Crystal, Symmetry, Case, Theory, Result
rhombohedral TiWRe2, "R-3m, no. 166", (10-11) facet, GGA-PBEsol, work function Φ 3.91 eV
Hg3CdO4, P-43m, -, HSEsol, volume per atom 16.8 Å^3/atom
tetragonal HgGa2SiAs4, "I-4, no. 82", "temperature: 300, grain: 50", "Boltzmann equation in PET-MAD, on a structure that the potential relaxed and DFT didn't", mean phonon thermal conductivity κph at 300 K and 50 nm grain size from the Boltzmann transport equation with a machine-learned interatomic potential 2.51 W/m·K
monoclinic LiMg2Be8AlN8, "C2/m, no. 12", -, HSE06 hybrid DFT, volume per atom 7.2 Å^3/atom